## polar o-phase (Pca21) Hf₀.₅Zr₀.₅O₂ (001) film with 6 layers of metal ions and vacuum on both sides, polar axis c, Hf and Zr in alternate planes, 1×2 cell, with 2 × (OH⁻ added on the positive face and H⁺ added on the negative face), doped with 1 Ta for Hf and 1 N for O per 53 Å² cell, dopants in the middle layers
PBEsol on r2SCAN+rVV10 geometries results
remark: not checked against measurements
incorporation energy of Ta from monoclinic TaON, with monoclinic HfO₂ as by-product: 0.504 eV per Ta